Computed values

(OH + H)/Ge(100)-(2×1) with one pair on every dimer and all pairs oriented alike along the row, band of the C-H stretch of CH2 bonded to C and N (the higher in wavenumber of 2 such; one mode per cell) at the reacting site after the step O-H* + Hf(NEtMe)4 → O-Hf(NEtMe)3* + HNEtMe, supercell cross-section 1.3 nm² by r²SCAN+rVV10 (remark: the product may have lower forms) => vibrational frequency in the harmonic approximation 3016 cm-1, band position with Morse anharmonic correction 2879 cm-1, ν̃_harm with H replaced by ²H 2231 cm-1
parallel two-layer stack of SnS2 on ZrS2 during interlayer slip from the AbC AbC state to the AbC BcA state, atomic planes listed from the bottom, A/B/C for anions, layers strained to share one in-plane unit cell by DFT (LDA) (remark: not checked against measurements; the LDA lacks long-range dispersion) => interlayer binding energy (in AbC AbC stacking) 12.17 meV/Å²
amorphous In-Ga-Zn oxide (In:Ga:Zn = 4:2:3), O atom (neighbours Ga at 1.86 Å (which has 3 O), In at 2.10 Å (5 O), In at 2.32 Å (5 O), In at 2.54 Å (6 O); 2.24 Å from the defect) at an O vacancy (charge +1; the missing O was bonded to 2 In and 1 Ga; nearest metals Ga at 1.7 Å, In at 2.0 Å, In at 2.1 Å, In at 3.1 Å and Ga at 3.2 Å) by LAK on r²SCAN geometries (remark: a learned potential made the glass; this form is never the stable one in HSE06) => s contribution to the local spin moment in the PAW sphere 0.007 electrons, p-projected spin density integrated over the atomic PAW sphere 0.048 electrons
the 180° domain wall on (11-20) in wurtzite Al0.917Gd0.083N, the armchair inversion boundary, one random arrangement of 240 sites by LDA on r²SCAN+rVV10 geometries (remark: not checked against measurements) => wall energy 253 mJ/m², average barrier to domain-wall displacement by one step with the wall constrained to stay planar 266 mJ/m²
hexagonal cadmium selenide, H at an interstitial site by DD-RSH-CAM (remark: spin-orbit coupling matters here, and is left out; a charge may not be stable; this method missed its lab check) => ε(+/-) − E_v 2.02 eV, E_c − ε(+/-) 0.08 eV
Cl on Si sites of the (113) twin boundary in the C54 polymorph of TiSi2, 1.4 solutes/nm², a < b < c setting by r²SCAN + Landauer transport (remark: this method missed its lab check on pure metals' clean boundaries; may not be converged) => solute-induced increase in specific grain boundary resistance 0.4 fΩ m², area-specific resistance 2.07 fΩ m², mean electron reflectance 55.4 %, Landauer conductance per unit area 0.2678 ×10¹⁵ S/m²
hydroxylated α-Al2O3(0001) with 15.3 bridging OH/nm², after substitution of 0.7 OH/nm² by Cl, 1.37 nm^2 surface supercell by rev-vdW-DF2//r²SCAN+rVV10 => vacuum level shift relative to the unmodified surface, referenced to the electrostatic potential deep in the slab 0.55 eV
amorphous indium-gallium oxide (1:1 In:Ga), In atom (with a share of the trapped electrons; neighbours O at 2.06, 2.11 and 2.17 Å; nearest metal In at 2.70 Å; 5.11 Å from the defect) at interstitial H (charge -1; as a hydroxyl; nearest metals In at 2.6 Å, In at 2.7 Å, Ga at 2.8 Å, In at 2.8 Å and In at 3.0 Å) by r²SCAN ΔSCF (remark: not checked against measurements; a learned potential made the glass; the structure isn't a minimum in HSE06; metals trap two of the electrons, and in HSE06 such forms are almost never as stable as charge +1; includes a lasting rearrangement of the glass; without the cell's charged background, about 0.2 eV higher per unit of positive charge) => In 3d core-level binding energy shift relative to the In average in the defect-free film -0.98 eV